Simulation summary

- orthorhombic Al3CuRu2 (Cmmm): HISS K0 199 GPa
- monoclinic B2BrI5 (Pm), at a pressure of 6 GPa: HSE06+D3 softest optical mode frequency at q = 0 (negative if unstable) 48.82 1/cm
- PbCd2S2Se (Cmc21): PET-MAD-S 1.6 (machine-learned potential) E_form -0.70 eV/atom
- tetragonal Ni2VZn (P4/mmm): RPA@r²SCAN E_form -0.22 eV/atom
- HP-bismuth sesquioxide, -0.8% isotropic strain within the (10-10) plane: HSE06 calculated E_gap 2.71 eV; vs experimental value: unstrained Bi2O3 (P21/c): band gap 2.8 eV (approximate)
- diamond (carbon), shear strain of +2.25% between the [001] and [110] directions: PET-OMAD-S (machine-learned potential) (remark: without LO-TO splitting) highest phonon wavenumber at q = 0 (without LO–TO splitting) 1325 1/cm; vs experimental value: unstrained C (diamond, Fd-3m): highest zone-centre phonon 1332 cm⁻¹ (single crystal, Raman)
- monoclinic cadmium metastannate (P2_1/m): MACE-MPA-0 (machine-learned potential) E_form -1.52 eV/atom
- Cu2HgSiSe4 (I-42m): HSE06 cell parameter a 5.751 Å, lattice constant c 11.03 Å, density ρ 6.118 g/cc, average nearest-neighbor distance 2.381 Å, shortest center-to-vertex distance in the Se coordination polyhedron 2.298 Å, longest Se–neighbour distance in the first coordination sphere 2.681 Å; vs experimental value: Cu2HgSiSe4 (wurtz-stannite, Pmn21): density 6.248 g/cm³ (300 K, X-ray)
- trigonal FRuSe (P3m1): HSE06 (remark: doubtful: it includes the strain energy of another functional's geometry) E_form -0.84 eV/atom
- monoclinic nickel diphosphide: SCAN (remark: doubtful: it includes the strain energy of another functional's geometry) E_form -0.41 eV/atom; vs experimental value: formation enthalpy -129.3 kJ/mol (298 K, relative to white phosphorus)
- tetragonal NNi2Si2Sr (I4/mmm), +3% strain applied along the [100] axis: LDA V/N 14.1 Å³ per atom
- cubic AlFeNiTi (F-43m), +3% isotropic strain within the (001) plane: r2SCAN average DOS within approximately ±0.2 eV of the Fermi level 0.375 states/eV per atom, average vF 3.441 10⁵ m/s, near-EF spin polarization 82.15 %, highest spin magnetic moment among all atomic sites 1.286 μ_B, energy difference ΔE with respect to the unstrained lattice 19.23 meV per atom, average in-plane stress (tensile positive) 8.121 GPa
- orthorhombic InSn (Pmmn): PBEsol (remark: doubtful) cell parameter a 3.246 Å, cell parameter along the b axis 5.521 Å, lattice constant c 5.779 Å, average nearest-neighbor distance 3.246 Å
- trigonal Pb3SSeTe (P3m1): PBEsol (remark: doubtful) directional harmonic mean hole mass ⟨1/mh*⟩⁻¹ 0.104 m_e
- cubic NiPdSnZr (F-43m): HSEsol V/N 16.2 Å³ per atom
- orthorhombic CTi3 (Cmmm): optPBE-vdW average DOS within approximately ±0.2 eV of the Fermi level 0.782 states/eV per atom, average vF 2.598 10⁵ m/s
- orthorhombic CGe7 (Pmm2): r2SCAN E_form 0.27 eV/atom
- monoclinic In2SSe2 (C2/m): PBEsol aggregate shear-wave velocity VS 2.098 km s⁻¹, θD from elastic constants 236.7 K
- α-CO (P213), at 1.5 GPa: rVV10 calculated direct band gap 5.362 eV
- monoclinic BiGaGe2Te5 (Cm): SG4 E_form -0.09 eV/atom
- monoclinic CuMo3 (P2/m), fixed Mo3Ag cell: HSE06 calculated E_gap 0.00 eV
- FePtO3 (R-3): PBEsol+DMFT (remark: not the ground state) largest local d moment surviving at long times in the paramagnet 3.806 μ_B, largest instantaneous d-shell moment m_inst 3.845 μ_B
- Al2BP3 (I-4m2), +6.75% shear strain between [001] and [110]: r2SCAN energy difference ΔE with respect to the unstrained lattice 19.38 meV per atom, shear stress 5.294 GPa
- orthorhombic Hf3MoSi2 (Cmmm): mBEEF calculated E_gap 0.00 eV
- tetragonal Ga5RuY (P4/mmm): r2SCAN V/N 18.0 Å³ per atom
- Sc2Pd2AgAu (Amm2): MS-PBEl E_form -0.76 eV/atom
- monoclinic AlB2Ga2N5 (Cm): B3LYP V/N 9.0 Å³ per atom
- hexagonal IrY (P6_3/mmc): r2SCAN (remark: doubtful: two programs disagree under PBEsol) lattice constant c 5.310 Å, mean bond length between the Ir site and its 2 nearest neighbours 2.655 Å
- tetragonal Al5NbRh4 (P4/mmm): PBEsol+DMFT largest local d moment surviving at long times in the paramagnet 0.076 μ_B, largest instantaneous d-shell moment m_inst 1.709 μ_B, effective mass enhancement 1.082
- tetragonal AlCuTa2 (I4/mmm): SevenNet-l3i5 (machine-learned potential) (remark: without LO-TO splitting) highest phonon wavenumber at q = 0 (without LO–TO splitting) 356 1/cm
- Rh2NiIn4 (I4/mmm): PBEsol E_form -0.28 eV/atom
- monoclinic PbSi5Sn2 (Cm): LAK E_form 0.25 eV/atom